Calculated properties

The (0001) surface of ordered Si0.5Ge0.5 (P-6m2, hexagonal) (H-terminated 12.9 Å slab) was studied in LDA, where its E_vac − E_VBM equals 4.46 eV.
Within HISS, the (010) surface of O4WZn (P2_1/c, monoclinic) (film 4.7 angstroms in thickness) is found to have an E_vac − E_VBM of 8.87 eV.
The (100) surface of BaNiO2 (Cmcm, orthorhombic) (film 14.1 angstroms in thickness) was studied in r2SCAN+rVV10, where its E_vac − E_VBM equals 3.08 eV.
The (11-20) surface of CdPb2STe2 (P-3m1, trigonal) (film 4.3 angstroms in thickness) was studied in LDA, where its E_vac − E_VBM equals 5.16 eV.
Within TM, a two-dimensional structure of AlInS3 (Cmc2_1, orthorhombic) (number of layers: 1) is found to have an E_vac − E_VBM of 6.95 eV.
The (110) surface of AsAuKRb (Ama2, orthorhombic) (film 4.9 angstroms in thickness) was studied in r2SCAN, where its E_vac − E_VBM equals 2.30 eV.
Within r2SCAN, the (100) surface of Rb2TiCl4Br2 (I4/mmm) (14.3 Å film) is found to have an E_vac − E_VBM of 7.03 eV.
The (100) surface of BaCoO3 (Cmcm, orthorhombic) (film 11.4 angstroms in thickness) was studied in HSE06, where its E_vac − E_VBM equals 5.82 eV.
Within r2SCAN+D3(BJ), the (100) surface of CdSeTe4Zn4 (Imm2, orthorhombic) (film 8.6 angstroms in thickness) is found to have an E_vac − E_VBM of 5.56 eV.
A two-dimensional structure of MoS3SeW (Pmc2_1, orthorhombic) (2L) was studied in HSE06+D3 (remark: doubtful), where its E_vac − E_VBM equals 6.14 eV.
The (001) surface of KHgSe (C2/m) (7.2 Å film) was studied in HSE06@PBE, where its E_vac − E_VBM equals 3.71 eV.
Within HSE06, the (100) surface of Cl2Cs2F2Pb (I4/mmm, tetragonal) (film 12.2 angstroms in thickness) is found to have an E_vac − E_VBM of 5.67 eV.